{"formula": "MnSnSe4", "sg": "P-1, triclinic", "xc": "LDA", "density of states within about 0.4 eV of the Fermi level [states/eV per atom]": 0.360, "spin polarisation near the Fermi level [%]": 9.67, "largest spin moment on one atom [μB]": 3.403}
{"formula": "Sr2ZrAlO6", "sg": "Fm-3m, cubic", "xc": "HSE06", "density of states within about 0.4 eV of the Fermi level [states/eV per atom]": 0.364}
{"formula": "TiMoCoAl", "sg": "F-43m", "case": "Nb substituting for Ti, 25% Nb", "xc": "LDA", "density of states within about 0.4 eV of the Fermi level [states/eV per atom]": 1.460, "spin polarisation near the Fermi level [%]": -0.15, "net spin moment of the cell [μB]": 4.126, "largest spin moment on one atom [μB]": 0.648}
{"formula": "AgZn4In", "sg": "F-43m, cubic", "case": "gallium replacing zinc, 1 in every 16 substituted", "xc": "HSE06", "remark": "doubtful", "density of states within about 0.4 eV of the Fermi level [states/eV per atom]": 0.260}
{"formula": "Ca3LaZn8", "sg": "P3, trigonal", "case": "neutral zinc-site vacancy (site 3 of 4), 36 atoms/cell", "xc": "LDA", "density of states within about 0.4 eV of the Fermi level [states/eV per atom]": 0.525}
{"formula": "Hf6GaBi2", "sg": "P-62m, hexagonal", "xc": "HSE12s", "density of states within about 0.4 eV of the Fermi level [states/eV per atom]": 0.297}
{"formula": "Ni3Ag3Sn2", "sg": "Pmm2, orthorhombic", "case": "neutral nickel on the tin site (site 2 of 2), 32 atoms/cell", "xc": "PBEsol", "density of states within about 0.4 eV of the Fermi level [states/eV per atom]": 0.714}
{"formula": "CaAg2Cu9", "sg": "C2/m, monoclinic", "case": "neutral copper-site vacancy (site 3 of 3), 36 atoms/cell", "xc": "r2SCAN", "density of states within about 0.4 eV of the Fermi level [states/eV per atom]": 0.317}
{"formula": "Ba2Ir3O8", "sg": "C2/m, monoclinic", "case": "neutral oxygen-site vacancy (site 2 of 3), 26 atoms/cell", "xc": "EV93", "remark": "doubtful: the average over energy may be far from the value at the Fermi level itself, and can even change the other way", "density of states within about 0.4 eV of the Fermi level [states/eV per atom]": 0.477}
{"formula": "dihafnium silicide", "sg": "I4/mcm, tetragonal", "case": "cadmium replacing silicon, 12.5% Cd substitution", "xc": "HSE06", "density of states within about 0.4 eV of the Fermi level [states/eV per atom]": 0.411}
{"formula": "BaInAs", "sg": "Pnma", "xc": "HSE06", "density of states within about 0.4 eV of the Fermi level [states/eV per atom]": 0.138}
{"formula": "NiCu6Al", "sg": "P4/mmm, tetragonal", "xc": "WC", "density of states within about 0.4 eV of the Fermi level [states/eV per atom]": 0.379}
{"formula": "La4Bi3Te", "sg": "I4/mmm", "case": "Pb substituting for Bi (site 2 of 2), 16.7% Pb", "xc": "HSE06", "density of states within about 0.4 eV of the Fermi level [states/eV per atom]": 0.206}
{"formula": "Pt3TeSe4S", "sg": "Cm, monoclinic", "xc": "vdW-DF-C09", "density of states within about 0.4 eV of the Fermi level [states/eV per atom]": 0.237}
{"formula": "hexagonal Sb2Te", "sg": "P-3m1, trigonal", "xc": "vdW-DF3-opt2", "remark": "doubtful", "density of states within about 0.4 eV of the Fermi level [states/eV per atom]": 0.173}
{"formula": "MnCo3PtNi3", "sg": "Pmm2, orthorhombic", "case": "palladium replacing platinum, 1 in every 4 substituted", "xc": "LDA", "density of states within about 0.4 eV of the Fermi level [states/eV per atom]": 1.528, "spin polarisation near the Fermi level [%]": -16.68, "net spin moment of the cell [μB]": 35.04, "largest spin moment on one atom [μB]": 2.495}